We ran r²SCAN+U on SrGe2O5 (space group P212121, no. 19) and found that its mass density is 5.64 g/cm^3. We ran r2SCAN on Zr7B8N3 (space group P-3m1) and found that its mass density is 6.50 g/cm^3, its decomposition energy (negative if stable) is 17 meV per atom, its cohesive energy E_c is 7.11 eV/atom and its Fermi-level density of states is 0.19 per eV per atom. We ran r2SCAN on Cr5B3 (space group I4/mcm, no. 140) and found that its mass density is 6.73 g/cm^3, its decomposition energy (negative if stable) is 39 meV per atom, its cohesive energy E_c is 4.78 eV/atom and its Fermi-level density of states is 0.70 per eV per atom. We ran r2SCAN on Mn2CoZn (space group P1) and found that its mass density is 7.38 g/cm^3, its decomposition energy (negative if stable) is 139 meV per atom, its cohesive energy E_c is 3.21 eV/atom and its Fermi-level density of states is 0.52 per eV per atom. We ran r2SCAN on MgY2O4 (space group Cmc21, no. 36) and found that its mass density is 5.07 g/cm^3, its decomposition energy (negative if stable) is 127 meV per atom and its cohesive energy E_c is 6.53 eV/atom. When Pd5Si2F2 (space group P1, no. 1) is calculated with r2SCAN, the mass density is 7.25 g/cm^3, the decomposition energy (negative if stable) is 99 meV per atom, the cohesive energy E_c is 4.76 eV/atom and the Fermi-level density of states is 0.27 per eV per atom. When ZrSeF2 (space group P-1, no. 2) is calculated with r²SCAN+rVV10, the mass density is 5.05 g/cm^3, the decomposition energy (negative if stable) is 39 meV per atom and the cohesive energy E_c is 5.72 eV/atom. In the lab, NbN (NaCl type, Fm-3m) shows a cohesive energy of 7.405 eV per atom. In the lab, NbN (δ, cubic, Fm-3m) shows a density of 8.3 g/cm³. We ran r2SCAN on WC-type NbN (space group P-6m2, no. 187) and found that its mass density is 8.17 g/cm^3, its cohesive energy E_c is 6.94 eV/atom and its Fermi-level density of states is 0.083 per eV per atom. We ran PBEsol on Al8Mn4Nb (space group I4/mmm, no. 139) and found that its mass density is 4.97 g/cm^3, its decomposition energy (negative if stable) is 62 meV per atom and its Fermi-level density of states is 0.60 per eV per atom. We ran r²SCAN+rVV10 on Ta7OsNi12Te12 (space group P2/m, no. 10) and found that its mass density is 9.81 g/cm^3, its decomposition energy (negative if stable) is 28 meV per atom, its cohesive energy E_c is 5.24 eV/atom and its Fermi-level density of states is 0.48 per eV per atom. When MnFeO3H (space group Cmc21, no. 36) is calculated with r²SCAN+U+rVV10, the mass density is 4.45 g/cm^3 and the decomposition energy (negative if stable) is 23 meV per atom. When Au2Co2Se5 (space group Pm, no. 6) is calculated with r²SCAN+rVV10, the mass density is 8.83 g/cm^3, the decomposition energy (negative if stable) is 36 meV per atom, the cohesive energy E_c is 3.68 eV/atom and the Fermi-level density of states is 0.25 per eV per atom. When Na3K2B3 (space group P4/mmm, no. 123) (treated as non-magnetic) is calculated with r2SCAN, the mass density is 1.13 g/cm^3, the cohesive energy E_c is 2.94 eV/atom and the Fermi-level density of states is 0.349 per eV per atom. We ran r2SCAN on Ag2HfIrO5 (space group P21) and found that its mass density is 9.60 g/cm^3, its decomposition energy (negative if stable) is 54 meV per atom, its cohesive energy E_c is 5.29 eV/atom and its Fermi-level density of states is 0.14 per eV per atom. When Ga2BeTe2 (space group I41/amd, no. 141) is calculated with r²SCAN+rVV10, the mass density is 5.16 g/cm^3, the decomposition energy (negative if stable) is 50 meV per atom and the cohesive energy E_c is 3.29 eV/atom. When MgZn2Be2Te5 (space group Pna21) is calculated with r²SCAN+rVV10, the mass density is 5.06 g/cm^3, the decomposition energy (negative if stable) is 24 meV per atom and the cohesive energy E_c is 3.13 eV/atom. We ran r²SCAN+U on Cu3CaGe4O12 (space group Im-3, no. 204) and found that its mass density is 6.30 g/cm^3 and its decomposition energy (negative if stable) is 29 meV per atom. As measured, TaB2 (P6/mmm) has a density of 12.58 g/cm³ and a cohesive energy of 502.9 kcal/mol (derived from the formation enthalpy). We ran r2SCAN on AlB2-type TaB2 and found that its mass density is 12.30 g/cm^3, its decomposition energy (negative if stable) is 65 meV per atom, its cohesive energy E_c is 7.46 eV/atom and its Fermi-level density of states is 0.31 per eV per atom. In the lab, VH (phase not stated) shows a density of 5.4 g/cm³. We ran r2SCAN on VH (space group I-4m2, no. 119) (treated as non-magnetic) and found that its mass density is 5.49 g/cm^3, its cohesive energy E_c is 3.74 eV/atom and its Fermi-level density of states is 0.278 per eV per atom. When Al3Si (space group P21/m, no. 11) (treated as non-magnetic) is calculated with r2SCAN, the mass density is 2.54 g/cm^3, the cohesive energy E_c is 3.78 eV/atom and the Fermi-level density of states is 0.282 per eV per atom. When BiGa5P4 (space group Pmm2, no. 25) is calculated with r²SCAN+rVV10, the mass density is 5.25 g/cm^3, the decomposition energy (negative if stable) is 103 meV per atom, the cohesive energy E_c is 3.50 eV/atom and the Fermi-level density of states is 0.13 per eV per atom. When Ba2MnO6H6 (space group P21/c, no. 14) is calculated with r²SCAN+U, the mass density is 4.35 g/cm^3 and the decomposition energy (negative if stable) is -20 meV per atom. When HgBaO2 (space group I4/mcm, no. 140) is calculated with r2SCAN, the mass density is 8.20 g/cm^3, the decomposition energy (negative if stable) is 68 meV per atom and the cohesive energy E_c is 3.76 eV/atom. We ran r²SCAN+rVV10 on Al2CuSiTe6 (space group C2, no. 5) and found that its mass density is 4.98 g/cm^3, its decomposition energy (negative if stable) is 24 meV per atom and its cohesive energy E_c is 3.44 eV/atom.